We ran r2SCAN on La8CoAu2 (C2/m) and found that its resistivity × MFP, worst axis is 33.4 ×10⁻¹⁶ Ω m² and its current spin polarization is 14 %.

We ran r2SCAN on Ti4Sb (Imma, #74) and found that its resistivity × MFP, worst axis is 26.5 ×10⁻¹⁶ Ω m² and its current spin polarization is 45 %.

We ran r2SCAN on Mg2RhGa3 (C2/c, #15) and found that its resistivity × MFP, worst axis is 26.8 ×10⁻¹⁶ Ω m².

We ran r2SCAN on TiB (Pnma) and found that its resistivity × MFP, worst axis is 18.3 ×10⁻¹⁶ Ω m².

We ran r2SCAN on Ag5Zn4Sn (P4/mmm, #123) and found that its resistivity × MFP, worst axis is 13.7 ×10⁻¹⁶ Ω m².

We ran r2SCAN on Sc4Co2Ir (R-3m, #166) and found that its resistivity × MFP, worst axis is 38.1 ×10⁻¹⁶ Ω m².

We ran r2SCAN on IrPtZnAl (P4mm, #99) and found that its resistivity × MFP, worst axis is 26.9 ×10⁻¹⁶ Ω m².

We ran r2SCAN on Mg16HfAl12 (R3m, #160) and found that its resistivity × MFP, worst axis is 25.0 ×10⁻¹⁶ Ω m².

When CaPdAl2 (Pnma, #62) is calculated with r2SCAN, the resistivity × MFP, worst axis is 45.7 ×10⁻¹⁶ Ω m².

When La2PdPt4Zn3 (P-4m2, #115) is calculated with r2SCAN, the resistivity × MFP, worst axis is 24.4 ×10⁻¹⁶ Ω m².

When CeOsSi (P4/nmm) is calculated with r2SCAN, the resistivity × MFP, worst axis is 28.2 ×10⁻¹⁶ Ω m².

We ran r2SCAN on Ca2Zn4AlGe3 (P-4m2, #115) and found that its resistivity × MFP, worst axis is 163 ×10⁻¹⁶ Ω m².

When HoB4 (holmium tetraboride) (P4/mbm, #127) is calculated with r2SCAN, the resistivity × MFP, worst axis is 40.0 ×10⁻¹⁶ Ω m².

When Ti8CO3 (C2/m, #12) is calculated with r2SCAN, the resistivity × MFP, worst axis is 23.6 ×10⁻¹⁶ Ω m².

We ran r2SCAN on Sr2PdGa10 (I4/mmm) and found that its resistivity × MFP, worst axis is 41.6 ×10⁻¹⁶ Ω m².

When CaAu3Sn3 (P21/m) is calculated with r2SCAN, the resistivity × MFP, worst axis is 33.7 ×10⁻¹⁶ Ω m².